According to r²SCAN+U, Ba3Fe2TiO9 (P63mc) has an incompressibility of 133 GPa.
At the DFT (r2SCAN) level, orthorhombic SrPdAg (Cmcm, orthorhombic) shows an EFG Vzz (Sr) of -5.57 ×10²¹ V/m², an EFG asymmetry parameter η at the Sr site of 0.23, a magnitude of e²qQ/h at the Sr site of 41.1 MHz, a Sr NQR frequency ν_NQR (highest line) of 6.81 MHz, an EFG Vzz (Pd) of 8.30 ×10²¹ V/m² and an EFG asymmetry parameter η at the Pd site of 0.81.
According to DFT (r2SCAN), orthorhombic Mg₂NiAu₈ (Immm, orthorhombic) has an unscreened Drude plasma energy of 4.91 eV, an unscreened plasma energy (minimum over polarisation directions) of 4.54 eV, a −ε′/ε″ (633 nm) of 0.87, a solar absorptivity of the opaque material of 29 %, a visible light transmittance of a 10 nm film of 26 % and a width of the hyperbolic region of 0.00 eV.
According to hybrid DFT (HSE06), C5H6O4S3 (C2/c) has a calculated bandgap energy of 3.2 eV.